DFT results

Crystal	Space group	Case	Theory	Remark	Result
Al₂CuPd₂Y₃Mg	Amm2	point defect Va_Y× (site 2 of 2), supercell of 36 atoms	PBEsol	-	DOS near EF (about ±0.4 eV) 0.633 states/eV per atom
Ru₃IrO₈	R3̄	-	PBEsol	doubtful: the average over energy may be far from the value at the Fermi level itself, and can even change the other way	DOS near EF (about ±0.4 eV) 0.487 states/eV per atom
Hf3Pt2Ag3	P-62m	-	rev-vdW-DF2	-	DOS near EF (about ±0.4 eV) 0.534 states/eV per atom
Fe₄CaSr₃O₁₂	Amm2	point defect Va_Sr× (site 3 of 3), supercell of 40 atoms	r2SCAN	-	DOS near EF (about ±0.4 eV) 0.204 states/eV per atom; spin polarization around the Fermi energy -5.58 %; largest single-site spin moment (m_max) 3.172 Bohr magnetons
Sn₂Mg₂Ca₂Ba	R3̄m	point defect Pb_Mg, 1 of 8 replaced	mTASK	-	DOS near EF (about ±0.4 eV) 0.141 states/eV per atom
Al₂GaCa₂	C2/m	-	PBEsol	-	DOS near EF (about ±0.4 eV) 0.479 states/eV per atom
L12 Pt3Sn	Pm-3m	Al substituting for Sn, 1 in 8	PBEsol	-	DOS near EF (about ±0.4 eV) 0.371 states/eV per atom
AlAg₂Te₃	Cc	point defect Ag_Al×, supercell of 36 atoms	PBEsol	-	DOS near EF (about ±0.4 eV) 0.517 states/eV per atom
Zr₂CuSb₃	P4̄m2	point defect As_Sb (8-fold site), 1 of 12 replaced	LDA	-	DOS near EF (about ±0.4 eV) 0.536 states/eV per atom
tungsten monoboride	P2₁/m	-	MS-PBEl	-	DOS near EF (about ±0.4 eV) 0.376 states/eV per atom
Hf3Nb2Mo3C4	P3m1	Ta substituting for Nb (next to 3 Hf, 3 Mo and 6 Nb), 16.7% Ta	SG4	-	DOS near EF (about ±0.4 eV) 0.694 states/eV per atom
Ti₂TaHfSe₈	Cm	-	HSE12s	-	DOS near EF (about ±0.4 eV) 0.278 states/eV per atom
linzhiite (iron disilicide)	-	point defect Al_Si, 1 of 36 replaced	OFR2	-	DOS near EF (about ±0.4 eV) 0.381 states/eV per atom
Ni2In3	P-3m1	Y substituting for In (6-fold site), 16.7% Y	PBEsol	-	DOS near EF (about ±0.4 eV) 0.405 states/eV per atom
Ta₂SiGe₃	Amm2	-	SCAN+rVV10	-	DOS near EF (about ±0.4 eV) 0.271 states/eV per atom
Mo₆VTa	P4/mmm	point defect Sc_Ta, 1 of 4 replaced	PBEsol	-	DOS near EF (about ±0.4 eV) 0.591 states/eV per atom